With r2SCAN meta-GGA, we obtain for a Ga atom (bonded to 5 O; 2.40 Å from the defect) at interstitial H (charge -1; as a hydroxyl; nearest metals Zn at 2.4 Å, Ga at 2.4 Å, Ga at 2.9 Å, Ga at 3.1 Å and Ga at 3.6 Å) in amorphous Ga-Zn oxide (Ga:Zn = 5:1) (remark: not checked against measurements; a learned potential made the glass; metals trap two of the electrons, and in HSE06 such forms are almost never as stable as charge +1; includes a lasting rearrangement of the glass; without the cell's charged background, about 0.2 eV higher per unit of positive charge; with the core hole its sign may differ) a Ga 1s binding energy shift in the initial-state approximation, relative to the Ga mean in the pristine film of -0.04 eV and a Ga 1s binding energy shift in the initial-state approximation, relative to the same atom without the defect of 0.27 eV. With optB88-vdW//rev-vdW-DF2, we obtain for *CH3CH2C → *CH3CHC + *H over Ru(10-11) (remark: the same calculation in rev-vdW-DF2 missed its lab check) an Ea from the adsorbed reactant of 0.59 eV. With r²SCAN+rVV10//rev-vdW-DF2, we obtain for *CH2CHCC → *CHCHCC + *H on Al3Ta(110) (Al-terminated) (remark: the same calculation in rev-vdW-DF2 missed its lab check) an Ea from the adsorbed reactant of 1.22 eV. With PBE0-D3(BJ)//ωB97X-D3(BJ), we obtain for the reaction YI2(g) + e⁻ → YI(g) + I⁻(g) (remark: not checked against measurements) a minimum energy thermochemically required for the reaction at 0 K of 0.82 eV. Calculations on a 6-atom tungsten nucleus on the clean monoclinic HfO2(-111) surface (lowest-lying isomer found, unreacted with the support) with r²SCAN+rVV10 (remark: this method missed its lab check; rests on an intact structure that is metastable against reacting with the surface) yield an energy released per atom when isolated adatoms aggregate into the cluster (positive if exothermic) of 3.17 eV, an energy cost of splitting off one atom as an isolated adatom of 3.91 eV, a splitting energy into 4-atom + 2-atom adsorbed clusters of 4.52 eV and a splitting energy into 3-atom + 3-atom adsorbed clusters of 4.97 eV. Calculations on the elementary step *SiBr → *Br + *Si on Mo(321) with rev-vdW-DF2 (remark: not checked against measurements) yield a ΔrE for separately adsorbed species of -2.18 eV. With r²SCAN on r²SCAN+rVV10 geometries, we obtain for 2H-MoSe2 (P63/mmc) with As on 2.08% of the Se sites (6.7×10²⁰ cm⁻³) (bulk layered crystal, periodic array of neutral dopants, at the undoped r2SCAN+rVV10 lattice, no spin-orbit coupling) (remark: not checked against measurements) a doping-induced valence band edge shift (aligned at the host cores) of 0.081 eV, a retained spectral weight at the valence band maximum (VBM) of 94 %, an As contribution to the valence band maximum of 3.2 %, a CBM shift upon doping, with host-core alignment of 0.027 eV, an unfolded spectral weight of the conduction band minimum of 98 % and an As contribution to the conduction band minimum of 0.1 %. Calculations on the gas-phase dissociative ionization e⁻ + phenol → OPh + H⁺ + 2 e⁻ with r²SCAN-D4//ωB97X-D3(BJ) yield a minimum energy thermochemically required for the reaction at 0 K of 17.10 eV. With rev-vdW-DF2 on r²SCAN+rVV10 geometries, we obtain for one N2 molecule in hydrogenated amorphous silicon nitride (SiN:H) with 20% H (modelled as Si44N62H26) (at one cell's bottleneck, in a ring of 7 Si and 7 N atoms, centred 1.82 Å from the nearest atom of the undisturbed glass, closest contact N to H 2.21 Å) (remark: not checked against measurements; the glass is a bond-switching model; for the intact gas, which may also react with the glass) a gas permeation barrier, taken as the maximum insertion energy along the easiest path through the glass with respect to the free gas of 2.79 eV and an activation energy for diffusion, from the most stable site to the top of the easiest path through the glass of 2.25 eV. With r²SCAN+rVV10, we obtain for isolated Na atom on substrate-free 1T-HfS2 single layer with a cross-layer S vacancy pair on nearest-neighbour top and bottom sites (at the lowest-energy site) a normal distance to the central plane of the 2D layer of 3.27 Å, a net Bader charge of Na of 0.91 e and a d_min(Na–S) of 2.69 Å. Calculations on an O vacancy near the interface of amorphous HfO2 on amorphous In2O3 (1.3 Å into the amorphous In2O3 from interface 1, total charge +1, reaction: H in the O vacancy → the vacancy + H on a nearby anion) with HSE06 hybrid DFT (remark: one path at one site in one model; may include a change elsewhere in the stack; not checked against measurements) yield a forward activation energy of 1.47 eV. Calculations on SiMe3Cl adsorbed on hydroxylated wurtzite ZnO(0001), with 5.6 bridging OH per nm² (coverage 0.92 per nm², reacted: split into SiC3H9 (on O) and Cl (on Zn), 1 Si-Cl bond opened) with ωB97M-V//r²SCAN+rVV10 (remark: not checked against measurements; the slab has an unscreened polarization field; other products may be lower) yield an adsorption energy of the reacted state relative to the gas-phase molecule (negative if exothermic) of -2.81 eV. Calculations on hydroxylated α-Al2O3(0001) with 15.3 bridging OH/nm², after substitution of 15.3 OH/nm² by F (1.37 nm² surface cell) with rev-vdW-DF2//r²SCAN+rVV10 yield a vacuum-level shift ΔE_vac from the unmodified surface, with the slab-interior potential as reference of 3.32 eV. With r2SCAN meta-GGA, we obtain for Sc-Ta co-doped Pbcn ZrO2 (6.25 cat.% Sc, 6.25 cat.% Ta) (zero stress, one Zr28Sc2Ta2O64 special quasirandom structure (SQS)) (remark: not checked against measurements) a shortest cell edge in the pseudocubic setting of 4.966 Å, an intermediate pseudo-cubic cell parameter of 5.221 Å and a longest pseudocubic lattice parameter of 5.717 Å. With HSE06 hybrid DFT, we obtain for P on Se's site in free-standing monolayer 1T-SnSe2 (remark: the same atoms are lower as another defect; one charge is never the lowest in HSE06 (negative U); such values missed their lab check) a (+1/0) charge transition level above the VBM of 1.08 eV, a (+1/0) charge transition level below the CBM of 0.44 eV and an ε(+1/0) vs. vacuum of -5.50 eV. Calculations on interstitial H near the orthorhombic Hf0.5Zr0.5O2(100)/amorphous SiO2 interface (0.9 Å from interface 1 in a-SiO2, bonded to 1 O for q = +1 and to 1 Si for q = -1) with r2SCAN meta-GGA (remark: one site in one model; the H stays a proton, with its electrons on the stack's own atoms; the same calculation in HSE06 missed its lab check) yield a U_eff = E(q+1) + E(q−1) − 2E(q) at q = 0 of -3.05 eV. Calculations on Al_{i} in Al3Pt2 [P-3m1] with RPBE + transition-state theory with r²SCAN vibrations (remark: the same calculation in r2SCAN missed its lab check on diffusion in compounds) yield a log10 of the defect diffusivity in the basal plane in cm²/s at 300 °C of -10.1. With optB88-vdW//rev-vdW-DF2, we obtain for L12 scandium trialuminide a formation enthalpy at 298 K including harmonic vibrational contributions of -0.484 eV atom⁻¹. Calculations on a Ga atom (with a share of the trapped electrons; neighbours O at 1.82, 1.84 and 1.86 Å; nearest metal Ga at 2.37 Å; 1.73 Å from the defect) at an O vacancy (charge 0; the missing O was bonded to 3 Ga; nearest metals Ga at 1.7 Å, Ga at 1.9 Å, Ga at 2.4 Å, Ga at 2.8 Å and Zn at 3.3 Å) in amorphous InGaZnO4 generated with a cooling rate of 3 K/ps with HSE06 on r²SCAN geometries (remark: such values missed their lab check; a learned potential made the glass) yield a ⁷¹Ga quadrupolar coupling constant C_Q of 13.5 MHz and an EFG asymmetry parameter η of 0.66. With LAK on r²SCAN geometries, we obtain for an O atom (bonded to 2 In and 2 Zn; 3.14 Å from the defect) at interstitial H (charge +1; as a hydroxyl; nearest metals Ga at 2.4 Å, In at 2.4 Å, In at 2.7 Å, Zn at 2.8 Å and Zn at 3.0 Å) in amorphous indium gallium zinc oxide with an atomic ratio of In:Ga:Zn = 2:1:2 (remark: such values missed their lab check; a learned potential made the glass) a C_Q(¹⁷O) of 3.39 MHz. With HSE06 hybrid DFT, we obtain for V_O with added N near the a-Al2O3/a-InGaZn4O7 interface (depth in a-InGaZn4O7 = 2.2 Å, relative to interface 1) (remark: one site in one model; shallow levels aren't counted; the passivant doesn't stay bonded at the defect; includes a wider rearrangement of the stack) a thermodynamically stable charge state with EF at the valence band maximum of amorphous InGaZn4O7 of 4 e and a stable charge state with the Fermi level at the conduction band minimum of a-InGaZn4O7 of -1 e. Calculations on Ag on Te's site in free-standing monolayer 2H-MoTe2 with HSE06 hybrid DFT (remark: a lower bound, as the guest's own compounds aren't counted; not checked against measurements) yield a ΔEf, neutral charge state, Mo-rich, Ag supplied by fcc Ag of 2.04 eV and a ΔEf, neutral charge state, Te-rich, Ag supplied by fcc Ag of 2.54 eV. With ωB97M-V//PBE0-D3(BJ), we obtain for the gas-phase reaction SiH3(CF3) → SiH2 + CHF3 (remark: this method missed its lab check) a ΔH‡_298K for a single step of 304.0 kJ mol⁻¹, an activation Gibbs energy ΔG‡ at 298 K and 1 bar for a single step of 301 kJ mol⁻¹, an activation Gibbs energy ΔG‡ at 500 K and 1 bar for a single step of 299 kJ mol⁻¹ and an activation Gibbs energy ΔG‡ at 700 K and 1 bar for a single step of 299 kJ mol⁻¹. With ωB97M-V/SMD//B3LYP-D4 with 12 explicit outer waters, we obtain for [NbO(C6H5O2)(OH)2(H2O)] = [NbO(C6H4O2)(OH)2(H2O)]⁻ + H⁺ in aqueous solution (ligand, in any protonation state: catecholate) (remark: this method missed its lab check; the method's mean absolute error on like measurements is 1.6 log units) a pK_a at 25 °C of 2.5 and a standard Gibbs free energy of reaction at 25 °C of 14.1 kJ mol⁻¹. With r²SCAN-D4/SMD//B3LYP-D4, we obtain for Zr–O bond cleavage in Zr(OH)3-OZr(OH)3 (a cluster model of ZrO2) by HF2⁻ in aqueous solution (1 M etchant, 3 more waters treated explicitly, bond from the metal to the incoming group forms first) (remark: this method missed its lab check; includes the metal's uptake of water; the metal may hold too few waters; forms with a further bridge, which can be much lower, were left out) a Gibbs energy change ΔG for forming the prereaction complex from the separated reactants at 25 °C of -37.1 kJ mol⁻¹, a G(TS1) − G(separated reactants) for Zr–F formation at 25 °C of -23.1 kJ mol⁻¹, a Gibbs free energy of the first intermediate (bond intact, new non-water ligand on the metal) relative to the separated reactants at 25 °C of -96.2 kJ mol⁻¹, a free energy of the second transition state (formation of the Zr–F bond) relative to the isolated reactants at 25 °C of -56.9 kJ mol⁻¹, a relative Gibbs energy ΔG of INT2 (bond uncleaved, incoming non-water group bound to the metal, 25 °C, separated reactants as zero) of -123.6 kJ mol⁻¹ and a Gibbs free energy of TS3 (2 H transfers) relative to the separated reactants at 25 °C of -93.8 kJ mol⁻¹. Calculations on an O atom (of a hydroxyl; neighbours Ga at 1.89 Å (which has 4 O), Zn at 2.19 Å (5 O); H at 0.966 Å; 0.97 Å from the defect) at interstitial H (charge -1; as a hydroxyl; nearest metals Ga at 2.4 Å, Zn at 2.7 Å, Ga at 2.9 Å, In at 3.1 Å and In at 3.2 Å) in amorphous indium gallium zinc oxide with an atomic ratio of In:Ga:Zn = 1:3:2 with r2SCAN meta-GGA (remark: such values missed their lab check; a learned potential made the glass; metals trap two of the electrons, and in HSE06 such forms are almost never as stable as charge +1; includes a lasting rearrangement of the glass) yield a C_Q(¹⁷O) of -6.97 MHz and an EFG asymmetry parameter η of 0.69. With r²SCAN+rVV10, we obtain for the reaction AsH2C(CH3)3(g) → AsHC(CH3)3* + H* (dissociative adsorption) at the two atoms of one dimer (bare Ge and bare Ge) on clean Si(001)-2×1 (2.36 nm² cell) a TS distance between the As and Ge atoms that become bonded of 2.44 Å, a TS distance between the H and Ge atoms that become bonded of 2.02 Å, a TS bond length of the As–H bond that is cleaved of 1.69 Å and a νi(TS), lower bound of 720 cm⁻¹. Calculations on rutile TiO2 with 2 Al for Ti and 1 O vacancy in 16 formula units (lowest arrangement found, (001) film at -1% biaxial strain, space group Cm) with DFT (PBEsol) (remark: not checked against measurements; the rutile cell can't hold a distortion that may lower it) yield a strain energy relative to the unstrained cell of 6.0 meV per formula unit and an average biaxial stress (+ tensile, − compressive) of -3.2 GPa. With r²SCAN+rVV10, we obtain for Cr(CO)6/NiSi(010), clean surface, Pnma setting (b shortest) (coverage 0.89 per nm², reacted: split into CrC5O5 (on Ni and Si) and CO (on Ni), 1 Cr-C bond opened) (remark: not checked against measurements; the thin slab distorts; the surface is metastable, as it has a lower form; other products may be lower) an adsorption energy of the reacted state relative to the gas-phase molecule (negative if exothermic) of -1.97 eV. With CCSD(T)//ωB97X-D3(BJ), we obtain for the reaction SiCl2I(g) + e⁻ → SiClI(g) + Cl⁻(g) (remark: not checked against measurements) a minimum energy thermochemically required for the reaction at 0 K of -0.68 eV. With transition-state theory on r²SCAN+rVV10, we obtain for the reaction [CHO2]* + Hf(NMe2)4 → NMe2* + [CHO2]Hf(NMe2)3* (Hf(NMe2)4 = tetrakis(dimethylamido)hafnium) at a full inhibitor layer of HCOOH (bound by HCOOH → CHO2* + ½ H2; 6.7 per nm²) on bare Cu(111) (1.48 nm² cell, gas at 10 Pa) (remark: not checked against measurements; from a constrained structure, not a true saddle; with estimated vibrations) a log10 A (s⁻¹), reaction from the adsorbed state, 250 °C of 13.1 and a common logarithm of the forward reaction rate coefficient (per second, from the adsorbed state) at 250 °C of 2.1. With RPBE ΔSCF on r²SCAN+rVV10 geometries, we obtain for an N atom (bonded to 2 C and Ti) of intact adsorbed Ti(NMe2)4 on clean Ir(111) (surface coverage 0.98 nm⁻²) (remark: not checked against measurements; the hole is probably overscreened in this small cell; a charge-transfer final state, so the main line may lie higher) a N 1s core-electron binding energy shift (ΔCEBE) referenced to N attached to 2 C and one Ti in gaseous Ti(N(CH3)2)4 after addition of the work function of the surface without adsorbates of 0.29 eV.